First-principles data

| crystal | system | functional | remark | segregation energy from a substitutional site in bulk Rh (negative if bound) [eV] |
|---|---|---|---|---|
| Mn at the Σ5 (210)[001] symmetric tilt grain boundary in fcc Rh | substituting on the most compressed Rh site, one solute atom per 0.81 nm² | r²SCAN | this method missed its lab check | -0.06 |